Simulation summary

ordered In$_{0.5}$Ga$_{0.5}$As$_{0.25}$P$_{0.75}$ [Fmm2, #42]
functional: DFT (PBEsol)
ΔH$_{mix}$ relative to InGaP$_2$ (P$\bar{4}$m2) and InGaAs$_2$ (P$\bar{4}$m2): 3.502 meV/atom